Calculated properties

According to r²SCAN+rVV10, elemental bismuth (Cmcm, No. 63) has a bandwidth of hyperbolic dispersion of 0.00 eV and a ⟨ε2^inter⟩ (800–2500 nm) of 39.
At the r2SCAN level, Al6CuGa (P4/mmm, No. 123) shows a bandwidth of hyperbolic dispersion of 0.00 eV and a ⟨ε2^inter⟩ (800–2500 nm) of 66.
At the r2SCAN level, Ag6CuMg5 (Immm, No. 71) shows a bandwidth of hyperbolic dispersion of 0.00 eV and a ⟨ε2^inter⟩ (800–2500 nm) of 23.
According to r2SCAN, Pd4Sn4Sr (I4/m, No. 87) has a bandwidth of hyperbolic dispersion of 0.00 eV and a ⟨ε2^inter⟩ (800–2500 nm) of 20.
At the r2SCAN level, CoPt2S4 (Imma, No. 74) shows a bandwidth of hyperbolic dispersion of 0.00 eV and a ⟨ε2^inter⟩ (800–2500 nm) of 14.
At the r2SCAN level, As2Ni8P (C2/m, No. 12) shows a bandwidth of hyperbolic dispersion of 0.00 eV and a ⟨ε2^inter⟩ (800–2500 nm) of 40.
At the r2SCAN level, AgMg4 (R-3m, No. 166) shows a bandwidth of hyperbolic dispersion of 0.00 eV and a ⟨ε2^inter⟩ (800–2500 nm) of 55.
At the r2SCAN level, In2La12Ru3 (I4/mmm, No. 139) shows a bandwidth of hyperbolic dispersion of 0.00 eV and a ⟨ε2^inter⟩ (800–2500 nm) of 45.
At the r²SCAN+U level, Ag3F8Np (I4/mmm, No. 139) shows a bandwidth of hyperbolic dispersion of 0.03 eV and a ⟨ε2^inter⟩ (800–2500 nm) of 0.99.
According to r2SCAN, Al4CuY3 (Pmmn, No. 59) has a bandwidth of hyperbolic dispersion of 0.00 eV and a ⟨ε2^inter⟩ (800–2500 nm) of 38.
At the r2SCAN level, Ca2Mg3Zn (P63/mmc) shows a bandwidth of hyperbolic dispersion of 0.00 eV and a ⟨ε2^inter⟩ (800–2500 nm) of 47.
At the r2SCAN level, Y2PtCu3Ga4 (P-4m2) shows a bandwidth of hyperbolic dispersion of 0.00 eV and a ⟨ε2^inter⟩ (800–2500 nm) of 35.
At the r2SCAN level, Al15Cu2Ga3La5 (I4mm, No. 107) shows a bandwidth of hyperbolic dispersion of 0.00 eV and a ⟨ε2^inter⟩ (800–2500 nm) of 51.
According to r2SCAN, Ga4Ni6Sr (P-6m2, No. 187) has a bandwidth of hyperbolic dispersion of 0.00 eV and a ⟨ε2^inter⟩ (800–2500 nm) of 42.
According to r2SCAN, In3PdSr2 (P6_3/mmc, No. 194) has a bandwidth of hyperbolic dispersion of 0.00 eV and a ⟨ε2^inter⟩ (800–2500 nm) of 35.
At the r2SCAN level, Sc2Ni2Ag (P4/mbm) shows a bandwidth of hyperbolic dispersion of 0.00 eV and a ⟨ε2^inter⟩ (800–2500 nm) of 39.
According to r2SCAN, Au3InMg5 (P6_3/mcm, No. 193) has a bandwidth of hyperbolic dispersion of 0.00 eV and a ⟨ε2^inter⟩ (800–2500 nm) of 57.
According to r2SCAN, BaIn2Sn3 (P6/mmm, No. 191) has a bandwidth of hyperbolic dispersion of 0.00 eV and a ⟨ε2^inter⟩ (800–2500 nm) of 48.
According to r2SCAN, Ga8In3Sn (R3m, No. 160) has a bandwidth of hyperbolic dispersion of 0.00 eV and a ⟨ε2^inter⟩ (800–2500 nm) of 105.
At the r2SCAN level, YAu7Al5 (Imm2) shows a bandwidth of hyperbolic dispersion of 0.00 eV and a ⟨ε2^inter⟩ (800–2500 nm) of 62.
According to r2SCAN, La2OScZn (P4/mmm, No. 123) has a bandwidth of hyperbolic dispersion of 0.00 eV and a ⟨ε2^inter⟩ (800–2500 nm) of 30.
According to r2SCAN, Pt2Sc2Zr (P4/mbm, No. 127) has a bandwidth of hyperbolic dispersion of 0.00 eV and a ⟨ε2^inter⟩ (800–2500 nm) of 45.
According to r2SCAN, Zr3Ta (Cmcm) has a bandwidth of hyperbolic dispersion of 0.00 eV and a ⟨ε2^inter⟩ (800–2500 nm) of 55.
According to r2SCAN, AuMg3Rh2 (P4/mmm, No. 123) has a bandwidth of hyperbolic dispersion of 0.00 eV and a ⟨ε2^inter⟩ (800–2500 nm) of 40.
According to r2SCAN, Sr2Ir2ZnGa (Ibam) has a bandwidth of hyperbolic dispersion of 0.00 eV and a ⟨ε2^inter⟩ (800–2500 nm) of 30.
At the r2SCAN level, GeMg2Rh5Si2 (P4/mbm, No. 127) shows a bandwidth of hyperbolic dispersion of 0.00 eV and a ⟨ε2^inter⟩ (800–2500 nm) of 33.
At the r²SCAN+rVV10 level, BaBi3Cu (Pmn2_1, No. 31) shows a bandwidth of hyperbolic dispersion of 0.00 eV and a ⟨ε2^inter⟩ (800–2500 nm) of 41.
At the r2SCAN level, CuMg2Pt4Si3 (P-4m2, No. 115) shows a bandwidth of hyperbolic dispersion of 0.00 eV and a ⟨ε2^inter⟩ (800–2500 nm) of 49.
According to r2SCAN, TiW2 (Fmmm, No. 69) has a bandwidth of hyperbolic dispersion of 0.00 eV and a ⟨ε2^inter⟩ (800–2500 nm) of 34.
According to r2SCAN, HfNi4Zn8 (I4/mmm, No. 139) has a bandwidth of hyperbolic dispersion of 0.00 eV and a ⟨ε2^inter⟩ (800–2500 nm) of 44.
At the r2SCAN level, Mg2Ag8Ga (C2/m) shows a bandwidth of hyperbolic dispersion of 0.00 eV and a ⟨ε2^inter⟩ (800–2500 nm) of 37.
According to r2SCAN, Mg3Pd2Zn (P4/mmm, No. 123) has a bandwidth of hyperbolic dispersion of 0.00 eV and a ⟨ε2^inter⟩ (800–2500 nm) of 37.